Calculated properties

r²SCAN gives a thin film exposing the (100) face of SnTe5 (about 11 Å thick, with selenium in place of the outermost tellurium) a density of states within about 0.2 eV of the Fermi level of 0.606 states/eV per atom.
optB88-vdW gives a thin film exposing the (101) face of ZrTiAg (about 10 Å thick, with lithium in place of the outermost silver) a density of states within about 0.2 eV of the Fermi level of 1.242 states/eV per atom, a spin polarisation near the Fermi level of 0.99 % and a largest spin moment on one atom of 0.432 μB.
r2SCAN+D3(BJ)-ATM gives Sc2As in #129 a density of states within about 0.2 eV of the Fermi level of 0.730 states/eV per atom.
HSE gives IrRh2Al3 in #123 a density of states within about 0.2 eV of the Fermi level of 0.162 states/eV per atom.
HSE predicts that the (110) surface of Pd4CuAl3 in P4/mmm (10.7 Å film) (remark: doubtful) has a density of states within about 0.2 eV of the Fermi level of 0.225 states/eV per atom.
HISS predicts that a Pt5NiGe3(010) slab in #38 (17.3 Å slab) has a density of states within about 0.2 eV of the Fermi level of 0.156 states/eV per atom.
r²SCAN gives the (101) surface of LaPd4In2 in I4/mmm (4.4 Å film) a density of states within about 0.2 eV of the Fermi level of 0.592 states/eV per atom.
N12 predicts that a Ba4ZnO(100) slab in #63 (10.2 Å slab) has a density of states within about 0.2 eV of the Fermi level of 0.888 states/eV per atom.